{"compound": "3C-SiC", "space_group": "F-43m", "system": "interstitial Si, 3C polytype, charge +4, Td symmetry", "method": "PBEsol at r2SCAN's lattice", "mean Si–C distance (defect Si to 4 C neighbours) [Å]": 1.831}